DFT results

rhombohedral PbZn₅S₄Te₂ [R3, No. 146] / SevenNet-l3i5 (machine-learned potential) / modulus of rigidity (Hill average) 15.91 GPa / isotropic Young's modulus in the Voigt–Reuss–Hill (VRH) scheme 43.08 GPa / elastic stiffness coefficient c11 73.40 GPa / elastic stiffness coefficient c12 42.75 GPa / elastic stiffness coefficient c13 33.41 GPa / elastic stiffness coefficient c33 75.99 GPa
tetragonal YbCoIn₅ [P4/mmm, No. 123] / HSE06 / density of electronic states g(E) within roughly 0.2 eV on either side of the Fermi level 0.248 states/eV per atom
monoclinic C₃₄H₂₂S₄ [C2/m, No. 12], at 1 GPa / HSE06+D3(BJ) / average electron effective mass 1.62 m₀
Rh2Pd3 [R-3m], at 8 GPa / r2SCAN / relative change in volume ΔV/V0 -3.296 %
tetragonal MnPtPdNi₅ [P4/mmm, No. 123] / LDA / density of electronic states g(E) within roughly 0.2 eV on either side of the Fermi level 1.576 states/eV per atom / spin polarization near EF -6.24 % / highest spin magnetic moment among all atomic sites 2.581 Bohr magnetons
TaNbN2 [P3m1] / r2SCAN / a 3.156 Å / c 12.11 Å / mass density 9.596 g/cm^3 / average nearest-neighbour interatomic distance 1.972 Å
Ga3Al2N4Sb [Cm], +3% biaxial strain in the (001) plane, other dimensions held / r2SCAN / density of electronic states g(E) within roughly 0.2 eV on either side of the Fermi level 0.198 states/eV per atom
monoclinic Zr₂Ti₂C₃ [C2/m, No. 12], shear strain of +4.5% between the [001] and [010] directions / PBEsol+DMFT / largest local d moment surviving at long times in the paramagnet 0.103 Bohr magnetons / maximum equal-time d-shell moment 1.516 Bohr magnetons / quasi-particle mass in units of the bare band mass 1.069
trigonal Nb₃WAl₂C₂ [P3m1, No. 156] / r2SCAN / elastic stiffness coefficient c33 317.3 GPa / elastic stiffness coefficient c44 154.6 GPa / Hill-averaged Poisson ratio 0.236 / vL (polycrystal) 6.752 km/s / polycrystalline transverse sound velocity 3.970 km/s / Debye characteristic temperature from elastic data 541.1 K
Ta2Cr3C2N3 [P3m1] / MACE-MPA-0 (machine-learned potential) / formation energy from the elements -0.37 eV/atom
cubic NpAl₃ [Pm3̄m, No. 221], +4.5% axial strain in the [110] direction / PBEsol (remark: not the ground state; without LO-TO splitting) / highest-frequency Γ mode without LO–TO splitting 278 cm-1
trigonal BaEuIrZn₆ [P3m1, No. 156], using the BaCaIrZn₆ cell parameters / BEEF-vdW / magnetic moment 0.78 μB/atom